DFT results

Si(100)(2×1)-H, one H atop each dimer atom, etch step (*Si)2(*SiH)SiF + H2O(g) → (*Si)2SiF(OH) + *SiH2 (H2O breaking the Si-Si dimer bond), 1.18 nm² cell by transition-state theory on RPBE//r²SCAN+rVV10 (remark: r2SCAN+rVV10 missed its lab check on barriers) -> log10 of the reaction rate per free site (s⁻¹) from the gas at 1 Torr and 25 °C -19.9, log10 of the reaction rate per free site (s⁻¹) from the gas at 1 Torr and 250 °C -10.4, log10 of the reaction rate per free site (s⁻¹) from the gas at 1 Torr and 600 °C -5.2
alpha-cristobalite SiO$_2$ (101) surface bearing 4.9 F per square nanometre, ligand transfer F* + AlCl2(CH3) → Cl* + AlFCl(CH3), which hands Cl to a top Si atom (originally bonded to 3 O and 1 F), 1.63 nm² cell by transition-state theory on RPBE//r²SCAN+rVV10 (remark: r2SCAN+rVV10 missed its lab check on barriers; a higher saddle may lie on the way; the products lie above the transition state) -> log10 of the reaction rate per free site (s⁻¹) from the gas at 1 Torr and 150 °C -13.7, log10 of the reaction rate per free site (s⁻¹) from the gas at 1 Torr and 250 °C -11.1, log10 of the reaction rate per free site (s⁻¹) from the gas at 1 Torr and 350 °C -9.3
clean Si(001)-(2×1) with one Ge atom in the nearest equivalent top-layer site not bonded to the reaction site, reaction SiH2Cl2(g) → SiHCl2* + H* (dissociative adsorption) at the two atoms of one dimer (bare Si and bare Si), 2.36 nm² cell by transition-state theory on HSE06-D3(BJ)//r²SCAN+rVV10 (remark: r2SCAN+rVV10 missed its lab check on barriers) -> log10 of the reaction rate per free site in s⁻¹ from the gas at 1 Torr and 400 °C 3.6, log10 of the reaction rate per free site in s⁻¹ from the gas at 1 Torr and 600 °C 3.1, log10 of the reaction rate per free site in s⁻¹ from the gas at 1 Torr and 800 °C 2.9, log10 of the reaction rate per free site in s⁻¹ from the gas at 1 Torr and 1000 °C 2.7, log₁₀ of the first-order rate constant for reaction from the adsorbed state, in s⁻¹, at 400 °C 10.0, log₁₀ of the first-order rate constant for reaction from the adsorbed state, in s⁻¹, at 600 °C 10.5